Task: estimate the RPBE result for TiAl2GaO6 (space group R3) (remark: doubtful: it includes the strain energy of another functional's geometry).
Answer: energy of formation -2.3 eV/atom

Q: What does PET-OMat-S+D3(BJ) (machine-learned potential) give for trigonal Ga₂TeSe (space group No. 156)?
A: The energy of formation is -0.4 eV/atom.

Task: estimate the PET-OMAD-S (machine-learned potential) result for Hf6TaC7 (space group C2/m).
Answer: energy of formation -1.0 eV/atom

Task: estimate the PBE+D3 result for In3AlGa2Zn3O12 (space group Cm) (remark: doubtful: it includes the strain energy of another functional's geometry).
Answer: energy of formation -1.8 eV/atom

Q: What does DFT (PBEsol) give for orthorhombic ZnGaAlO₄ (space group No. 74)?
A: The energy of formation is -2.3 eV/atom.

Q: What does DFT (PBE) give for R-phase bismuth iron oxide (remark: not the ground state)?
A: The energy of formation is -1.1 eV/atom.

Q: What does rev-vdW-DF2 give for orthorhombic WHfMo₂Se₈ (space group No. 25)?
A: The energy of formation is -0.7 eV/atom.

Q: What does WC give for trigonal WSi₃C₄ (space group No. 156) (remark: doubtful: it includes the strain energy of another functional's geometry)?
A: The energy of formation is 0.0 eV/atom.